Calculated properties

At the r²SCAN level, the (10-10) surface of GeSe2S (P3221) shows a surface formation energy of 0.21 J m⁻².
At the r2SCAN+U level, the (10-11) surface plane of Fe2MoO6 (R3m) (remark: may be polar) shows a surface formation energy of 0.55 J m⁻².